Calculated properties

Within DFT-PBE, Nb4CN3 (space group P3m1, no. 156) is found to have an electronic density of states near the Fermi level (within about 0.4 eV) of 0.415 states/eV per atom.

Mn2Mo (space group P63/mmc, no. 194) was studied in PET-OMat-S (machine-learned potential), where its compression modulus equals 258 GPa.

Within DFT-r2SCAN, AgGaSeS (space group I212121, no. 24) (-1% (001) biaxial strain) is found to have a longest S–neighbour distance in the first coordination sphere of 2.531 Å and a lattice strain perpendicular to the (001) planes of 1.456 %.

TiNbO4 (space group P-4m2) was studied in SevenNet-0 (machine-learned potential), where its softest optical mode frequency at q = 0 (negative if unstable) equals 48.13 cm-1.

Within DFT-PBE, Al2PBi (space group R3m, no. 160) (remark: doubtful) is found to have an electronic density of states near the Fermi level (within about 0.2 eV) of 0.047 states/eV per atom.

Na2PtO3 (space group Fddd, no. 70) (-3% (001) biaxial strain) was studied in DFT-PBE, where its longest O–neighbour distance in the first coordination sphere equals 2.383 Å and its lattice strain perpendicular to the (001) planes equals 1.942 %.

CaZrP2 (space group R-3m, no. 166) was studied in TPSS, where its electronic density of states near the Fermi level (within about 0.2 eV) equals 0.146 states/eV per atom.

A sheet of CdSn3O4 was studied in HSE06@PBE, where its computed Eg (direct) equals 2.682 eV.

Within PET-OMat-S (machine-learned potential), L11 NiCu (+2% (0001) biaxial strain) is found to have a cell volume per atom of 11 Å³/atom.

LiMn3Fe2O8 (space group R3m, no. 160) (at 3 GPa) was studied in DFT-PBE, where its electronic density of states near the Fermi level (within about 0.4 eV) equals 0.505 states/eV per atom, its spin polarization around the Fermi energy equals -95.20 % and its maximum atom-resolved spin moment equals 3.513 Bohr magnetons.

tetragonal perovskite PbTiO3 (+0.75% (100) biaxial strain) was studied in WC, where its computed Eg (direct) equals 2.284 eV.

GaBN2 (space group P3m1, no. 156) was studied in PET-OMAD-S (machine-learned potential) (remark: without LO-TO splitting), where its highest phonon wavenumber at q = 0 (without LO–TO splitting) equals 1026 cm-1.